When an Al atom (bonded to 5 O at 1.81 to 1.94 Å; 2.3 Å from the defect's centre; 3.4 Å into the amorphous Al2O3 from the electrode's outer plane) at an O vacancy (3.8 Å into the amorphous Al2O3 from the electrode's outer plane) in a stack of W(110)/a-Al₂O₃/W(110) (+6.2 O/nm²) is calculated with LAK ΔSCF on r2SCAN geometries (remark: atoms' shifts narrowly missed their lab check; one small model of the interface; the stack has a lower, rebuilt form; includes a wider rearrangement of the stack; a lower structure may be missing; a final state screened by an electron from the metal, up to 1 eV under the poorly screened one; the oxide's binding energies are probably too high), the core-level Al 2p binding energy (from the Fermi level, calibrated to one measured line) is 76.09 eV.
We ran r2SCAN ΔSCF on an Al atom (bonded to 5 O at 1.79 to 2.04 Å; 4.8 Å into the amorphous Al2O3 from the electrode's outer plane) in a stack of amorphous Al2O3 between Mo(110) electrodes (remark: atoms' shifts narrowly missed their lab check; one small model of the interface; the stack has a lower, rebuilt form; the oxide's binding energies are probably too high) and found that its core-level Al 2p binding energy (from the Fermi level, calibrated to one measured line) is 75.24 eV.